Task: estimate the GAM result for CuAgZnGeS4 (space group I-4).
Answer: direction-averaged hole mass mh (harmonic mean) 0.511 m₀, polycrystalline shear modulus in the Voigt-Reuss-Hill approximation 25.33 GPa, VRH-averaged elastic modulus E 65.68 GPa, elastic stiffness constant C11 76.72 GPa and elastic stiffness constant C12 43.74 GPa

Q: What does rMS-RPBEl give for Ta2Pd (space group P4/nmm) (remark: doubtful: it includes the strain energy of another functional's geometry)?
A: The ΔHf is -0.27 eV atom⁻¹.

Task: estimate the MACE-MPA-0+D3(BJ) (machine-learned potential) result for SrPbSO6 (space group P312) (on the lattice of CaPbSO6) (remark: without LO-TO splitting).
Answer: highest-frequency Γ mode without LO–TO splitting 691 cm^-1

Task: estimate the HSE06 result for SrCaTiPtO6 (space group I-4).
Answer: ΔHf -2.41 eV atom⁻¹

Q: What does SG4 give for KGeSb (space group #160)?
A: The bulk elastic modulus is 29 GPa.

Task: estimate the PBEsol result for Cu2SiTe3 (space group #36).
Answer: polycrystalline shear modulus in the Voigt-Reuss-Hill approximation 27.21 GPa, VRH-averaged elastic modulus E 71.10 GPa, νH 0.307, aggregate compressional wave velocity VP 4.076 km/s and transverse sound velocity vt of the polycrystalline aggregate 2.153 km/s

Q: What does r²SCAN give for molybdenum iron silicide (MoFe3Si2) (space group #123) (+1.6% [001] uniaxial strain, lateral dimensions fixed) (remark: without LO-TO splitting)?
A: The highest-frequency Γ mode without LO–TO splitting is 449 cm^-1.

Q: What does r²SCAN give for BaAu2SnS2Se2 (space group #5) (same cell size and shape as BaAg2SnS2Se2) (remark: without LO-TO splitting)?
A: The highest-frequency Γ mode without LO–TO splitting is 332 cm^-1.

Task: estimate the r²SCAN result for ZnHOF (space group #160) (initialized in the R3m phase).
Answer: calculated min. direct gap 3.636 eV

Task: estimate the r²SCAN result for francium silver fluoride (FrAgF5) (space group #12) (+2% biaxial (010) strain at constant perpendicular cell length).
Answer: electronic DOS in a window of about ±0.2 eV centered on the Fermi energy 0.075 states/eV per atom, strain energy 1.865 meV per atom and ⟨σ∥⟩ (tension positive) 0.766 GPa

Q: What does PBEsol give for InSn2 (space group Pnnm) (on the lattice of AuSn2)?
A: The Drude ħω_p (rms average over x, y and z) is 7.258 eV and the direction-averaged resistivity scaling figure of merit (ρ0λ) is 9.195 10⁻¹⁶ Ω m².

Q: What does HSE06 give for pyrochlore Cd2Sb2O7?
A: The calculated band gap Eg is 2.25 eV.

Q: What does mBEEF give for Zr2TiVN4 (space group I4/mmm) (remark: not the ground state; doubtful)?
A: The electronic DOS in a window of about ±0.2 eV centered on the Fermi energy is 0.222 states/eV per atom, the DOS spin polarization near EF is -30.21 % and the maximum spin magnetic moment on a single atom is 2.146 Bohr magnetons.

Q: What does r²SCAN give for V2AlZn5 (space group C222)?
A: The volume per atom is 14.6 Å³ per atom.

Q: What does PBEsol give for ordered Rb0.5K2.5P (space group #156) ((0001) plane strained biaxially by -1.5%) (remark: without LO-TO splitting)?
A: The highest-frequency Γ mode without LO–TO splitting is 174 cm^-1.

Q: What does PBEsol give for the Sr-Mg-Zn-Ga compound SrMgZnGa2 (space group #119) ((110) plane strained biaxially by -0.75%) (remark: without LO-TO splitting)?
A: The highest-frequency Γ mode without LO–TO splitting is 253 cm^-1.

Task: estimate the r²SCAN result for sodium lithium indium telluride (NaLiIn2Te4) (space group #82).
Answer: volume per atom 36.1 Å³ per atom

Task: estimate the r2SCAN+rVV10 result for the Nb-Cu compound Nb11Cu (space group #71).
Answer: volume per atom 17.4 Å³ per atom

Task: estimate the LDA result for RuCo2Ag (space group P3m1).
Answer: net magnetization 0.71 μB per atom

Task: estimate the HSE06 result for orthorhombic CsPbBr3 (under uniaxial strain of +1.6% in the [010] direction).
Answer: calculated band gap Eg 3.63 eV

Q: What does PBEsol give for SrGeF6 (space group #225)?
A: The bulk elastic modulus is 55 GPa.

Q: What does HSE06 give for Ca3SnSe4 (space group P4/mmm) (-0.8% biaxial strain in the (001) plane)?
A: The unit-cell parameter a is 4.184 Å, the lattice parameter c is 12.01 Å, the D_calc is 4.383 g/cm³, the mean nearest-neighbor separation is 2.959 Å, the minimum distance from Se to its nearest neighbors is 2.959 Å and the distance from selenium to the furthest atom in its first coordination sphere is 3.025 Å.

Task: estimate the HISS result for Rb2GaF5 (space group P4/mmm).
Answer: elastic stiffness constant C33 97.96 GPa, elastic stiffness constant C44 11.58 GPa, νH 0.269, aggregate compressional wave velocity VP 3.467 km/s, transverse sound velocity vt of the polycrystalline aggregate 1.950 km/s and Debye temperature from elastic constants 241.9 K

Q: What does r²SCAN give for Ti2VMoN2 (space group Imm2) (-3% uniaxial strain along [001])?
A: The unit-cell parameter a is 4.060 Å, the lattice parameter b is 4.278 Å, the lattice parameter c is 8.094 Å, the D_calc is 6.394 g/cm³, the mean nearest-neighbor separation is 1.982 Å and the minimum distance from Ti to its nearest neighbors is 1.995 Å.